Computed values

Crystal & Space group & System & Theory & Remark & Result \\
\hline
TiAu4 & I4/m & +2% biaxial strain in the (001) plane & LDA & - & strain energy 4.552 meV atom⁻¹; direction-averaged in-plane stress σip (positive for tension) 2.169 GPa \\
PuGe2 & C2/c, #15 & +0.75% uniaxial strain along [001] & MACE-MPA-0 (machine-learned potential) & - & strain energy 0.206 meV atom⁻¹; uniaxial normal stress (compression negative) 0.309 GPa \\
Ti2PtNiSi2 & R3m & +2.4% uniaxial strain along [11-20] & LAK & - & strain energy 6.180 meV atom⁻¹; uniaxial normal stress (compression negative) 5.139 GPa \\
In2PdMg5 & I4/mmm, #139 & +0.5% biaxial strain in the (001) plane & PBEsol & - & strain energy 0.266 meV atom⁻¹; direction-averaged in-plane stress σip (positive for tension) 0.497 GPa \\
Al3Cu2Pd & P4/mmm, #123 & -0.8% biaxial strain in the (001) plane & PBEsol & doubtful & strain energy 0.877 meV atom⁻¹ \\
hexagonal cadmium(II) selenide & - & +6.75% shear strain between [0001] and [11-20] & PBEsol & - & strain energy 5.130 meV atom⁻¹; shear stress τ 0.868 GPa \\
ordered In0.625Ga0.125Al0.25Sb & Cm, #8 & +3% biaxial strain in the (001) plane, other dimensions held & PBEsol & doubtful & strain energy 13.82 meV atom⁻¹ \\
digallium trisulfide & I4_1md, #109 & -2% uniaxial strain along [001] & PET-OMat-S+D3(BJ) (machine-learned potential) & - & strain energy 1.407 meV atom⁻¹; uniaxial normal stress (compression negative) -0.938 GPa \\